{"compound": "BaMgZrSe4", "space_group": "P4/nbm", "method": "PBEsol", "elastic stiffness coefficient c13 [GPa]": 12.17, "elastic stiffness coefficient c33 [GPa]": 68.22, "elastic stiffness coefficient c44 [GPa]": 7.78, "Poisson's ratio (Voigt–Reuss–Hill average)": 0.300, "longitudinal sound speed in the polycrystalline material [km/s]": 3.063, "transverse elastic wave velocity in the polycrystal [km/s]": 1.638}
{"compound": "Ti3Ir2CoAl3", "space_group": "P-62m, No. 189", "method": "HSE06", "elastic stiffness coefficient c13 [GPa]": 108.2, "elastic stiffness coefficient c33 [GPa]": 301.6, "elastic stiffness coefficient c44 [GPa]": 101.6, "largest atomic spin magnetic moment [Bohr magnetons]": 1.080, "Poisson's ratio (Voigt–Reuss–Hill average)": 0.281, "longitudinal sound speed in the polycrystalline material [km/s]": 6.046}